First-principles data

GaIn3As2PSb (Cm) by PET-OMat-S (machine-learned potential) → energy of formation -0.19 eV/atom
triclinic Au$_2$Al$_2$SeS$_3$ (P1, no. 1) by mBEEF (remark: doubtful: it includes the strain energy of another functional's geometry) → energy of formation -0.70 eV/atom
tetragonal Hf$_4$IrAu (P4/mmm, no. 123) by DFT-r2SCAN → energy of formation -0.61 eV/atom
cubic KTaF$_6$ (Fm$\bar{3}$m, no. 225) by PET-MAD-S 1.6 (machine-learned potential) → energy of formation -3.52 eV/atom
cubic Li$_2$SrOsO$_6$ (Fm$\bar{3}$m, no. 225) by WC (remark: doubtful: it includes the strain energy of another functional's geometry) → energy of formation -1.54 eV/atom
orthorhombic Sr$_2$Mg$_2$SeS$_3$ (Pmm2, no. 25) by DFT-PBEsol → energy of formation -1.73 eV/atom
monoclinic Pb$_5$HgTe$_6$ (C2/m, no. 12) by PET-MAD-S 1.6 (machine-learned potential) → energy of formation -0.44 eV/atom
Sc2ZrS4 (Cmmm) by DFT-r2SCAN → energy of formation -2.11 eV/atom